[HSE06+BSE] Ca2AuO2I (R-3m): binding energy Eb of the lowest-energy direct exciton = 0.747 eV, spectral reflectance at 589 nm = 16.91 %, real part of the complex refractive index at 589 nm = 2.397
[PBEsol+U] LaCuOTe (P4/nmm): conduction-band effective mass = 0.44 m0
[MACE-MPA-0 (machine-learned potential)] Mg2LaBiO6 (R3): arithmetic mean of the Voigt and Reuss shear moduli = 52.49 GPa, Hill Young's modulus EH = 134.2 GPa, elastic constant C11 = 202.2 GPa, elastic constant C12 = 88.33 GPa, elastic constant C13 = 55.48 GPa, elastic constant C33 = 136.1 GPa
[DFT (r2SCAN)] thoreaulite (Ta2SnO6), (010)-plane biaxial strain: -1.5% (remark: doubtful): conduction-band effective mass = 1.60 m0